DFT results

Crystal & Case & Functional & Remark & Result \\
\hline
bare (100)-oriented silicon surface with asymmetric dimers in a primitive (2×2) pattern & reacted Ta(NMe2)5 (split into C6H18N3Ta (on Si) and 2 × C2H6N (on Si)), coverage 0.85 × 10¹⁴ cm⁻² & r²SCAN on r²SCAN+rVV10 geometries & other products may be lower & adsorbate-induced VL shift vs. the surface before adsorption -2.32 eV \\
amorphous In-Ga-Zn oxide (In:Ga:Zn = 3:2:1) & Ga atom (bonded to 4 O at 1.79 to 1.86 Å), defect-free, quenched sample 2 & HSE06 on r²SCAN geometries & such values missed their lab check; a learned potential made the glass; the sign means little, as η is near 1 & ⁷¹Ga NMR quadrupolar coupling parameter C_Q 13.9 MHz \\
4H-SiC (P63mc) doped with gallium to 1.0×10²¹ cm⁻³ (2.08% of the silicon sites) & periodically repeated neutral dopants, h site coordinated by 4 C, r2SCAN lattice constants of the pristine host, site symmetry 3m, no SOC & LAK on r²SCAN geometries & not checked against measurements; another form is close in energy, and other methods may prefer it & number of valence-band holes per acceptor 1 \\
low-density amorphous InGaZnO4 (4.75 g/cm³) & O atom (bonded to 1 In and 2 Ga; 3.98 Å from the defect) at an O vacancy holding two H (charge +2; as one H on metal and a hydroxyl; the missing O was bonded to 2 In and 1 Ga; nearest metals Ga at 1.7 Å, In at 2.0 Å, In at 2.4 Å, Ga at 3.3 Å and Zn at 3.8 Å) & HSE06 on r²SCAN geometries & such values missed their lab check; a learned potential made the glass & ¹⁷O QCC (C_Q) 5.30 MHz \\